Computed values

| Formula | System | Functional | Remark | Result |
|---|---|---|---|---|
| bare (1̄11)-oriented monoclinic ZrO₂ surface | ordered monolayer of the carboxylic acid C8H8O2 (R-COOH → RCOO* + H*, R = benzyl, H* on a surface anion), grafting density 2.25 molecules/nm², 1 per simulation cell | rev-vdW-DF2 | not checked against measurements | reaction energy per molecule (from the uncoated surface and the gas, negative if favourable) -2.92 eV; reaction energy per area (from the uncoated surface and the gas, negative if favourable) -6.6 eV/nm² |
| clean NiAl(110) | ordered monolayer of the alkyne C14H26 (R-C≡CH → RCC* + ½ H2, R = dodecyl), grafting density 3.46 molecules/nm², 2 per simulation cell | rev-vdW-DF2 | not checked against measurements | reaction energy per molecule (from the uncoated surface and the gas, negative if favourable) -2.08 eV; reaction energy per area (from the uncoated surface and the gas, negative if favourable) -7.2 eV/nm²; work function of the uncoated surface 4.92 eV |
| bare RuO2(110) | ordered monolayer of the thiol C12H26S (R-SH → RS* + H*, R = dodecyl, H* on a surface anion), 2.55 molecules per nm², 1 per cell | rev-vdW-DF2 | not checked against measurements; r2SCAN+rVV10's magnetism here may be an artefact; without spin, though the layer may be magnetic | reaction energy per molecule (from the uncoated surface and the gas, negative if favourable) -3.24 eV; reaction energy per area (from the uncoated surface and the gas, negative if favourable) -8.3 eV/nm² |
| bare WC(0001), ending in W | ordered monolayer of the phosphonic acid C18H39O3P (R-PO(OH)2 → RPO3H* + ½ H2, R = octadecyl), 4.55 molecules per nm², 1 per cell | r2SCAN+rVV10 on rev-vdW-DF2 geometries | not checked against measurements | reaction energy per molecule (from the uncoated surface and the gas, negative if favourable) -4.49 eV; work function of the uncoated surface 5.15 eV |
| clean rutile TiO₂(110) slab | ordered monolayer of the carboxylic acid C12H24O3 (R-COOH → RCOO* + H*, R = 11-hydroxyundecyl, H* on a surface anion), grafting density 5.23 molecules/nm², 2 per simulation cell | r2SCAN+rVV10 on rev-vdW-DF2 geometries | not checked against measurements; sensitive to the slab's thickness; not every molecule is bonded to the surface; protons moved, so the layer isn't quite the equation's product | reaction energy per molecule (from the uncoated surface and the gas, negative if favourable) -2.48 eV |
| bare tetragonal SrTiO3(001), TiO2-ended | ordered monolayer of the carboxylic acid C11H5F17O2 (R-COOH → RCOO* + H*, R = 1H,1H,2H,2H-perfluorodecyl, H* on a surface anion), grafting density 1.65 molecules/nm², 1 per simulation cell | r2SCAN+rVV10 on rev-vdW-DF2 geometries | not checked against measurements | reaction energy per molecule (from the uncoated surface and the gas, negative if favourable) -3.49 eV |
| bare Pt(111) surface | ordered monolayer of the carboxylic acid C13H10O2 (R-COOH → RCOO* + ½ H2, R = biphenyl-4-yl), grafting density 5 molecules/nm², 2 per simulation cell | rev-vdW-DF2 | not checked against measurements | reaction energy per molecule (from the uncoated surface and the gas, negative if favourable) -0.89 eV; reaction energy per area (from the uncoated surface and the gas, negative if favourable) -4.5 eV/nm²; work function of the uncoated surface 5.99 eV |
| bare Ni(111) | ordered monolayer of the amine C4H11N (R-NH2 → RNH2*, R = butyl), 4.81 molecules per nm², 1 per cell | BEEF-vdW on rev-vdW-DF2 geometries | not checked against measurements | reaction energy per molecule (from the uncoated surface and the gas, negative if favourable) -0.70 eV; work function of the uncoated surface 5.28 eV |
| bare Ir(111) | ordered monolayer of the phosphonic acid C12H27O3P (R-PO(OH)2 → RPO3* + H2, R = dodecyl), 5.24 molecules per nm², 1 per cell | rev-vdW-DF2 | not checked against measurements; a thicker slab probably binds a little more strongly | reaction energy per molecule (from the uncoated surface and the gas, negative if favourable) -1.78 eV; reaction energy per area (from the uncoated surface and the gas, negative if favourable) -9.3 eV/nm² |
| bare Ag(111) surface | ordered monolayer of the phosphonic acid C6H2F5O3P (R-PO(OH)2 → RPO3H* + ½ H2, R = pentafluorophenyl), grafting density 2.78 molecules/nm², 1 per simulation cell | optB88-vdW on rev-vdW-DF2 geometries | not checked against measurements | reaction energy per molecule (from the uncoated surface and the gas, negative if favourable) -1.65 eV |
| bare Cu(111) surface | ordered monolayer of the carboxylic acid C8H8O2 (R-COOH → RCOO* + ½ H2, R = benzyl), grafting density 5.21 molecules/nm², 2 per simulation cell | r2SCAN+rVV10 on rev-vdW-DF2 geometries | not checked against measurements | reaction energy per molecule (from the uncoated surface and the gas, negative if favourable) -0.95 eV; work function of the uncoated surface 4.97 eV |
| Si(111), with one OH on each top Si atom | ordered monolayer of the aminosilane C14H16F17NSi (O-H* + R-SiMe2(NMe2) → O-SiMe2R* + HNMe2, R = 1H,1H,2H,2H-perfluorodecyl), 3.13 molecules per nm², 2 per cell | r2SCAN+rVV10 on rev-vdW-DF2 geometries | not checked against measurements | reaction energy per molecule (from the uncoated surface and the gas, negative if favourable) -1.18 eV |
| hydroxylated m-HfO₂(001), 7.6 bridging OH groups per nm² | ordered monolayer of the silanetriol C10H7F17O3Si (O-H* + R-Si(OH)3 → O-Si(OH)2R* + H2O, R = 1H,1H,2H,2H-perfluorodecyl), grafting density 2.53 molecules/nm², 2 per simulation cell | optB88-vdW on rev-vdW-DF2 geometries | not checked against measurements; the silanes aren't cross-linked | reaction energy per molecule (from the uncoated surface and the gas, negative if favourable) -2.12 eV |
| clean rutile GeO₂(110) slab | ordered monolayer of the carboxylic acid C9H18O2 (R-COOH → RCOO* + H*, R = octyl, H* on a surface anion), grafting density 2.8 molecules/nm², 1 per simulation cell | BEEF-vdW on rev-vdW-DF2 geometries | not checked against measurements; sensitive to the slab's thickness | reaction energy per molecule (from the uncoated surface and the gas, negative if favourable) -1.99 eV |
| clean RuAl(110) | ordered monolayer of the thiol C4H10S (R-SH → RS* + ½ H2, R = butyl), grafting density 5.32 molecules/nm², 2 per simulation cell | rev-vdW-DF2 | not checked against measurements; r2SCAN+rVV10's magnetism here may be an artefact | reaction energy per molecule (from the uncoated surface and the gas, negative if favourable) -2.26 eV; reaction energy per area (from the uncoated surface and the gas, negative if favourable) -12.0 eV/nm²; work function of the uncoated surface 4.94 eV |
| clean rutile SnO₂(110) slab | ordered monolayer of the phosphonic acid C11H25O4P (R-PO(OH)2 → RPO3H* + H*, R = 11-hydroxyundecyl, H* on a surface anion), grafting density 2.33 molecules/nm², 1 per simulation cell | rev-vdW-DF2 | not checked against measurements; sensitive to the slab's thickness; protons moved, so the layer isn't quite the equation's product | reaction energy per molecule (from the uncoated surface and the gas, negative if favourable) -4.56 eV; reaction energy per area (from the uncoated surface and the gas, negative if favourable) -10.6 eV/nm² |
| bare Ru(0001) | ordered monolayer of the carboxylic acid C19H38O2 (R-COOH → RCOO* + ½ H2, R = octadecyl), 5.29 molecules per nm², 1 per cell | BEEF-vdW on rev-vdW-DF2 geometries | not checked against measurements | reaction energy per molecule (from the uncoated surface and the gas, negative if favourable) -2.25 eV; work function of the uncoated surface 5.23 eV |
| bare Al(111) surface | ordered monolayer of the alkyne C10H18 (R-C≡CH → RCC* + ½ H2, R = octyl), grafting density 4.15 molecules/nm², 2 per simulation cell | optB88-vdW on rev-vdW-DF2 geometries | not checked against measurements; a thicker slab binds a little more weakly | reaction energy per molecule (from the uncoated surface and the gas, negative if favourable) -1.43 eV |
| β-Mo₂N, clean (001) surface | ordered monolayer of the thiol C8H18S (R-SH → RS* + ½ H2, R = octyl), grafting density 3.69 molecules/nm², 2 per simulation cell | rev-vdW-DF2 | not checked against measurements; r2SCAN+rVV10's magnetism here may be an artefact; the uncoated surface has a lower, rebuilt form | reaction energy per molecule (from the uncoated surface and the gas, negative if favourable) -2.76 eV; reaction energy per area (from the uncoated surface and the gas, negative if favourable) -10.2 eV/nm² |
| bare α-Al2O3(1-102) | ordered monolayer of the phosphonic acid C10H6F17O3P (R-PO(OH)2 → RPO3H* + H*, R = 1H,1H,2H,2H-perfluorodecyl, H* on a surface anion), 3.08 molecules per nm², 3 per cell | r2SCAN+rVV10 on rev-vdW-DF2 geometries | not checked against measurements; protons moved, so the layer isn't quite the equation's product | reaction energy per molecule (from the uncoated surface and the gas, negative if favourable) -5.12 eV |
| bare CoSi2(111), ending in a Si-Co-Si trilayer | ordered monolayer of the carboxylic acid C7H6O2 (R-COOH → RCOO* + ½ H2, R = phenyl), grafting density 4.1 molecules/nm², 2 per simulation cell | optB88-vdW on rev-vdW-DF2 geometries | not checked against measurements | reaction energy per molecule (from the uncoated surface and the gas, negative if favourable) -1.80 eV |
| bare W(110) surface | ordered monolayer of the thiol C6H6S (R-SH → RS* + ½ H2, R = phenyl), grafting density 4.04 molecules/nm², 2 per simulation cell | r2SCAN+rVV10 on rev-vdW-DF2 geometries | not checked against measurements; a ring has leant over, and binds through its carbons | reaction energy per molecule (from the uncoated surface and the gas, negative if favourable) -3.00 eV |
| clean ZrN(100) | ordered monolayer of the thiol C12H26S (R-SH → RS* + ½ H2, R = dodecyl), grafting density 3.18 molecules/nm², 1 per simulation cell | optB88-vdW on rev-vdW-DF2 geometries | not checked against measurements | reaction energy per molecule (from the uncoated surface and the gas, negative if favourable) -3.31 eV |
| clean MgO(100) | ordered monolayer of the alcohol C4H10O (R-OH → RO* + H*, R = butyl, H* on a surface anion), grafting density 3.79 molecules/nm², 1 per simulation cell | BEEF-vdW on rev-vdW-DF2 geometries | not checked against measurements; protons moved, so the layer isn't quite the equation's product | reaction energy per molecule (from the uncoated surface and the gas, negative if favourable) -0.73 eV |